{"formula": "Nb5C2", "sg": "C2/c", "case": "dilute Cl solute", "xc": "r²SCAN", "heat of solution of Cl on C's site [eV]": 0.08, "heat of solution of Cl on C's site at saturation [eV]": 2.29, "change of volume by one atom of Cl on C's site [Å³]": 9.2}